DFT results

Formula  Symmetry  System  Theory  Remark  Result
RbSmMgS3  P2_1/m  Mg(2p3/2) photoemission peak  HSE  -  E_B measured from E_VBM 48.75 eV
strontium thiogallate (SrGa2S4)  I422  at 300 K  r²SCAN  -  median phonon group velocity (heat-carrying modes, κ_max direction) 3.2 km s⁻¹; median phonon lifetime (heat-carrying modes, κ_max direction) 7.0 ps
ordered InSe0.25S0.75  Pmn2_1  hole transport  HSE06+SOC  -  S at carrier concentration 1e+18 cm⁻³ and T = 300 K 619 μV/K; S at carrier concentration 1e+19 cm⁻³ and T = 300 K 422 μV/K; S at carrier concentration 1e+20 cm⁻³ and T = 300 K 231 μV/K; S at carrier concentration 1e+21 cm⁻³ and T = 300 K 83 μV/K
GePN3  P2_1  -  r²SCAN  signs depend on the cell's orientation  ionic part of the EO coefficient r22 0.71 pm/V; ionic part of the EO coefficient r43 -0.19 pm/V; ionic part of the EO coefficient r12 -0.82 pm/V; ionic part of the EO coefficient r32 0.06 pm/V; ionic part of the EO coefficient r63 0.24 pm/V; ionic part of the EO coefficient r61 -0.12 pm/V